At the rVV10 level, ordered Hf0.25Zr0.75O2 (I-42m) (external pressure of 6 GPa) shows a theoretical direct gap E_g,dir of 4.186 eV.

At the r2SCAN meta-GGA level, Ti3TaSi2Ge2 (Pmmm) shows a V/N of 15.6 A^3/atom.

At the DFT (PBE) level, FeMn3Zn4 (P4/mmm) shows a DOS within ~0.2 eV of E_F of 0.622 states/eV per atom, a spin polarization ratio near the Fermi energy of -34.32 % and a max. atomic spin moment m_s of 2.825 μ_B.

At the DFT (PBE) level, TaNbCN (P3m1) shows a formation enthalpy of -0.85 eV per atom.

According to DFT (PBE), ordered HgS0.5Se0.5 (P-4m2) has a lowest optical phonon frequency at Γ (imaginary shown as negative) of 21.75 cm-1.

According to DFT (PBE), Ba2SbI (P4/mmm) has a density of 4.810 g/cc, a mean NN distance of 3.508 Å, an a-axis length of 5.075 Å, a lattice parameter c of 7.015 Å and a mean distance d_avg of the 6 nearest atoms from the Ba site of 3.562 Å.

According to DFT (PBE), Ruddlesden-Popper Sr3Fe2O6 (I4/mmm) (+2.4% (110) biaxial strain) (remark: doubtful) has a DOS within ~0.4 eV of E_F of 0.329 states/eV per atom and a spin polarization ratio near the Fermi energy of -59.41 %.

According to DFT-LDA, TiMoS4 (P2/m) (+2% (001) biaxial strain) has a V/N of 17.9 A^3/atom.